Crystal	Space group	Case	experiment	Theory	Remark	Result
LaNiAl₂	Cmcm, orthorhombic	-	-	r2SCAN	-	ρ 5.26 g/cm^3; E_compound − E_competing phases -4 meV per atom; cohesive energy of the solid 4.55 eV atom⁻¹; DOS at the Fermi level 0.51 per eV per atom
HfZrO₂	P6̄, hexagonal	(101̄2) facet	-	r2SCAN	-	surface energy per unit area 1.65 J/m^2
RbNa3Th2P4	P-3m1	-	-	r2SCAN+rVV10	-	volume per atom 28.2 A^3/atom
Rh₂BeSi	Fm3̄m, cubic	-	-	r2SCAN	-	volume per atom 11.5 A^3/atom
MgHgO2	R-3m	-	-	G0W0@r2SCAN	-	calculated smallest vertical QP gap minus fundamental QP gap (G₀W₀ without e–h interaction) 0.51 eV
Si: silicon with 2 O and 2 P added, and 2 Si removed, in charge state +1, structure 124e60	-	-	-	our DFT code (PBEsol)	-	net change in energy since the start -2.01 eV
lanarkite (Pb₂O(SO₄))	-	-	-	DD-r2SCANH with spin-orbit coupling	-	calculated bandgap 5.22 eV
threefold-coordinated oxygen vacancy adjacent to Ti and Sr in HfO₂ at Δμ(O) = −2 eV	-	-	-	our DFT code (r2SCAN, Freysoldt)	Fermi level 2 eV below the conduction edge	defect formation energy 2.03 eV
Be-doped BAs (10^18.75 cm⁻³) grown at 900 °C with an anion share of 1	-	-	-	our DFT code (r2SCAN)	-	log10 of the p-type carrier density in 1/cm³ 18.75; common logarithm of the solubility per cubic centimeter 19.52; supersaturation in energy terms -0.358 eV
n-type Cl/Si₁Ge₂Si₁/CN (sheet carrier density 2.5e13 cm⁻², strain +2%)	-	-	-	Quantum ESPRESSO (PBE, charged gate)	-	Stark shift ΔE_g -59 meV; gate voltage 1.60 V; capacitance equivalent thickness 1.59 nm
UMgAl₃	Cmmm, orthorhombic	-	-	r2SCAN	-	calculated bandgap 0.00 eV
BiSCl	P21/m	-	-	DD-RSH-CAM with spin-orbit coupling	-	calculated minimum direct energy gap less the fundamental gap with the dielectric-dependent range-separated hybrid DD-RSH-CAM 0.29 eV
CaThIr	Pnma	-	-	r2SCAN+rVV10	-	volume per atom 26.4 A^3/atom
Sc₃Si₅ contact to 3 × 10²⁰ cm⁻³ doped Si	-	-	-	our DFT code (LDA)	-	electron barrier height -0.0209 eV; W_sep 2.85 J/m^2; Fermi-level depth (in the slab's own bands) 0.021 eV; log10 of the p-type specific contact resistivity -8.54 Ω cm²
ZnTe doped to 10^18.5 cm⁻³ with lithium, grown at 1000 °C in 10^−1 bar of hydrogen with the anion chemical potential a fraction 1 of the way from the anion-poor to the anion-rich limit, and subsequently annealed at 500 °C	-	-	-	VASP (PBEsol with hybrid band edges)	-	log10 of the p-type carrier density in 1/cm³ 18.31; common logarithm of the solubility per cubic centimeter 21.08; supersaturation in energy terms -0.579 eV
Au	Fm-3m	(211) surface	Au (Fm-3m): mean surface energy 1.39 J/m² (at the melting point)	r2SCAN	-	surface energy per unit area 0.99 J/m^2
Br|Si3|H at −2% strain with 25×10¹² holes per cm²	-	-	-	our DFT code (LDA, rigid bands)	-	Stark shift ΔE_g 28 meV; capacitance equivalent thickness 1.45 nm
Ge:P (70 nm, 4×10¹⁹ cm⁻³) on Ge:In (1×10¹⁶ cm⁻³) annealed for 600 s at 680 °C	-	-	-	VASP (LDA)	-	N_active at the surface 3.35 10¹⁹ cm⁻³
AcIr₂As	P6₂22, hexagonal	-	-	r2SCAN	-	magnetic moment 0.00 μB/atom
SnO	I4₁/a, tetragonal	-	SnO (P4/nmm): density 6.45 g/cm³ (given as specific gravity), cohesive energy 4.3 eV per atom (heat of atomization of crystalline solid)	r2SCAN	-	ρ 5.50 g/cm^3; E_compound − E_competing phases 51 meV per atom; cohesive energy of the solid 4.40 eV atom⁻¹
Li₂MgOF₂	I4/mmm, tetragonal	-	-	r2SCAN	-	volume per atom 8.6 A^3/atom
Na₂TiTeO₆	P3̄1c, trigonal	-	-	r2SCAN	-	volume per atom 12.5 A^3/atom
TlAsTeO₆	P312, trigonal	-	-	HSE06	-	calculated bandgap 3.23 eV
ZrNi₄In	F4̄3m, cubic	-	-	r2SCAN	-	enthalpy of formation -0.38 eV atom⁻¹